Calculated properties

| compound | system | functional | remark | result |
|---|---|---|---|---|
| ZnO | sodium-on-zinc substitution, ground-state structure at each charge state q | DD-r²SCAN | not checked against measurements | lowest eigenvalue of the elastic dipole tensor in charge state -1, with the Fermi level at the VBM (positive for lattice expansion) 4.3 eV; intermediate principal value of the elastic dipole tensor (positive = expansive) for charge state -1, Fermi level at the VBM 4.5 eV; largest elastic dipole eigenvalue at charge -1, Fermi energy at the valence-band maximum (positive if the lattice expands) 4.5 eV |
| C dangling bond (backed by three Si, a C adatom over a second-layer C) near the interface of SiO2 on the polar faces of 4H-SiC (model 2) | 0.4 Å into the amorphous SiO2 from interface 1, the Si face, (0001), of 4H-SiC against SiO2, Fermi level at the VBM of 4H-SiC, against H2 molecules | HISS | one site in one model; not checked against measurements | formation energy of the charge state +1 defect from the hydrogen-passivated site -0.43 eV; formation energy of the charge state 0 defect from the hydrogen-passivated site 2.45 eV; formation energy of the charge state -1 defect from the hydrogen-passivated site 6.36 eV |
| Σ31 (651)[-111] symmetric tilt grain boundary in CsCl-type RhAl | - | RPBE | not checked against measurements | work of separation 2.32 J m-2 |
| an isolated pair of neutral Nb and Bi atoms | lowest electronic state found, relative to the separate atoms | scalar-relativistic ωB97M-V | not checked against measurements; lacks spin-orbit coupling, which matters here | V(r = 1.8 Å) 11.10 eV; V(r = 2 Å) 3.358 eV; V(r = 2.2 Å) -0.255 eV; V(r = 2.4 Å) -1.593 eV |